Calculated properties

[LAK on r2SCAN geometries] amorphous indium-zinc oxide (1:1 In:Zn), Zn atom (bonded to 4 O; 3.08 Å from the defect) at interstitial H (charge -1; as H on metal; nearest metals Zn at 1.6 Å, In at 2.0 Å, Zn at 2.4 Å, Zn at 2.7 Å and Zn at 3.1 Å) (remark: such values missed their lab check; a learned potential made the glass; usually not the lowest form at this charge; includes a lasting rearrangement of the glass): quadrupole coupling C_Q of ⁶⁷Zn = 32.5 MHz
[harmonic transition-state theory on RPBE//rev-vdW-DF2] the reaction Ru(EtCp)(dmpd)* → Ru(cyclo[C(CHCH3)CHCHCHCH])(dmpd)* + H* on Ru(0001) precovered with 7.5 CO per nm², 1.59 nm² cell, dmpd: 2,4-dimethylpentadienyl (remark: any barrier to entering the layer is left out; may be too fast, as any rise to the separated fragments isn't counted): log10 of the reaction probability per collision from the gas (300 °C, if the layer doesn't block it) = -27.5
[HSE06-D3(BJ)//r2SCAN+rVV10] Ge(110) with one H on each top Ge atom, etch step Cl2(g) → Cl (on a further Ge) + Cl (on the site's own Ge and its neighbour Ge), with the surface's Ge-Ge and Ge-Ge parted (the first reaction of Cl2 near the Ge-Ge back bond of (*Ge)(*GeH)2GeCl), A = 1.36 nm² per surface cell (remark: not checked against measurements): adsorption energy before reaction (negative if bound) = -0.27 eV, reaction energy (from the separated reactants to the product) = -0.69 eV
[r2SCAN+rVV10] ordered GeSe0.25S0.75 (space group P-1, No. 2), bismuth substitutional on selenium, chemically ordered alloy: unpaired electrons (charge 0) = 1, unpaired electrons (charge -1) = 0.0, local moment on the Bi atom (charge 0, in its PAW sphere) = 0.30 μB
[r2SCAN+rVV10//rev-vdW-DF2] the reaction CCCHCHCO* → CHCHCC* + CO* on Rh(100) (remark: the same calculation in rev-vdW-DF2 missed its lab check): activation barrier from the adsorbed reactant = 0.66 eV
[HSE06 on r2SCAN geometries] amorphous In-Ga-Zn oxide (In:Ga:Zn = 2:3:1), Zn atom (with a share of the trapped electrons; neighbours O at 1.97, 2.00 and 2.10 Å; nearest metal In at 2.54 Å; 1.42 Å from the defect) at an O vacancy (charge 0; the missing O was bonded to 2 In, 1 Ga and 1 Zn; nearest metals Zn at 1.4 Å, In at 1.8 Å, In at 2.3 Å, Ga at 2.7 Å and Ga at 3.8 Å) (remark: such values missed their lab check; a learned potential made the glass; the sign means little, as η is near 1): quadrupole coupling C_Q of ⁶⁷Zn = -18.1 MHz, field-gradient asymmetry η = 0.95
[rev-vdW-DF2] 2-atom Nb cluster on β-Si3N4(10-10) with 4.5 NH2 and 4.5 NH per nm², adsorbed without reacting with the surface (remark: the same calculation in r2SCAN+rVV10 missed its lab check; may include a change of the surface itself; rests on an intact structure that is metastable against reacting with the surface; the flat form isn't level): energy of the heaped or upright form less the flat-lying form = -0.14 eV
[PBE0-D3(BJ)/SMD//B3LYP-D4] the aqueous cleavage of the Si-N bond of Si(NH2)3-N(SiH3)2 (a cluster model of silicon nitride) by water (helped by H2PO4⁻), 3 further explicit waters, etchant at 1 mol/L, associative path (remark: this method missed its lab check; the change with temperature is unreliable; another of the molecules may react from a side branch more easily; a lower path may exist; ωB97M-V's Si-N barriers are far below those from measured etch rates): log10 of the Eyring rate per bond in s⁻¹ (80 °C, 1 mol/L of etchant) = 4.5, log10 of the Eyring rate per bond in s⁻¹ (160 °C, 1 mol/L of etchant) = 4.3
[RPBE on rescaled rev-vdW-DF2 geometries] Si-terminated NbSi2(10-12) with one Nb atom 3.3 Å below the surface replaced by Pd (remark: the same calculation in rev-vdW-DF2 missed its lab check on pure metals): substitution energy (Pd taken from solid Pd, Nb returned to solid Nb) = 1.35 eV, segregation energy (from the like site 4.1 Å deep, negative if this site is favored) = -0.37 eV
[DD-r2SCAN] HfZrO4 (space group Pc), S on O's site, on the O site with 2 Hf + 1 Zr neighbours at a mean 2.11 Å, net spin 1 μB at charge +3 and 0 μB at charge +2, in a metastable form at charge +2 (remark: one charge is never the lowest (negative U); the carrier changes its orbital on the way; such barriers missed their lab check, and real ones can be far lower): Marcus capture barrier (electron capture at charge +3) = 2.31 eV
[DFT-HSE06] CdTe (cadmium telluride), calcium substitutional on cadmium, Δμi = 0 for all elements, relative to the elemental phases (remark: not checked against measurements): formation energy with Fermi level in mid gap = -1.66 eV, most stable charge with Fermi level in mid gap = 0.00 e, formation energy with Fermi level at valence band top (charge 0) = -1.66 eV
[G0W0@ωB97X-D3(BJ)//ωB97X-D3(BJ)] gaseous BCl2(OH), name: dichloro(hydroxy)borane: binding energy of occupied level 1 (counted from the highest, with levels of like energy grouped) = 11.9 eV, binding energy of occupied level 2 (counted from the highest, with levels of like energy grouped) = 12.3 eV, binding energy of occupied level 3 (counted from the highest, with levels of like energy grouped) = 12.7 eV, binding energy of occupied level 4 (counted from the highest, with levels of like energy grouped) = 12.8 eV, binding energy of occupied level 5 (counted from the highest, with levels of like energy grouped) = 13.9 eV, binding energy of occupied level 6 (counted from the highest, with levels of like energy grouped) = 14.9 eV
[DFT-r2SCAN] polar orthorhombic HfO2 (space group Pca2_1, No. 29), titanium–hydrogen defect pair (Ti_Hf–H_i), minimum-energy configuration at every charge state (remark: the supercell may bias an open shell's anisotropy; not checked against measurements): slope of the formation energy with tensile biaxial strain in the (001) plane (charge -2, Fermi level at the valence band top) = -11 meV/%, slope of the formation energy with tensile strain under uniaxial stress along [100] (charge -2, Fermi level at the valence band top) = 55 meV/%
[HSE06 (partly with r2SCAN force constants) + T-matrix and Boltzmann transport] bixbyite In2O3 (space group Ia-3, No. 206), lithium substitutional on indium, In site of C2 symmetry, charge state +1, 1 unpaired electrons, carrier scattering excluded (remark: the same calculation in r2SCAN missed its lab check on dopants that give free carriers; the defect's scattering is probably a little low; leaves out scattering by the defect's spin or reorientation; rough, as an atom is too loosely held to be harmonic): lattice thermal conductivity at 300 K (1e17 defects/cm³) = 12.8 W/(m K), lattice thermal conductivity at 300 K (1e18 defects/cm³) = 12.7 W/(m K), lattice thermal conductivity at 300 K (1e19 defects/cm³) = 12.3 W/(m K), lattice thermal conductivity at 300 K (1e20 defects/cm³) = 10.0 W/(m K)
[HSE06 on r2SCAN+rVV10 geometries] double-layer WSSe with AbA BcB stacking order and Se-terminated outer surfaces (planes Se, W, S, S, W, Se), 1 GPa pressure applied perpendicular to the layers, first letter is the lowest site, anion sites in capitals (remark: not checked against measurements): splitting of the top two valence bands at K = 80 meV, mean electrostatic potential at the upper layer's atoms minus the lower's = -73.2 mV
[ωB97X-D3(BJ)] metathesis reaction MoF5 + Zn(C2H5)2 → Mo(C2H5)F4 + Zn(C2H5)F in the gas phase: reaction entropy at 298 K and 1 bar = -8.4 J/(mol K)